Calculated properties

| Compound | System | Functional | Remark | C 1s binding energy (referenced to the vacuum level of the adsorbate-free surface, calibrated to one measured line) [eV] |
|---|---|---|---|---|
| amorphous HfO2 bearing 6.7 fluorine atoms per square nanometer | C atom (bonded to 3 H and N; one of 8 alike) of intact adsorbed Hf(NMe2)4, surface coverage 0.84 nm⁻² | r²SCAN ΔSCF on r²SCAN+rVV10 geometries | its lab check passed, but had no case like this; one small patch, and a learned potential made the glass; the surface is metastable, as it has a lower form | 291.54 |
| bare β-Si3N4(0001) | C atom (in C6H18N3Si; bonded to 3 H and N; C-N 1.50 Å; one of 4 alike) of reacted SiH(NMe2)3 (split into C6H18N3Si (on N and Si) and H (on N)), coverage 0.67 per nm² | PBEsol ΔSCF on r²SCAN+rVV10 geometries | its lab check passed, but had no case like this; the surface is metastable, as it has a lower form; other products may be lower | 291.19 |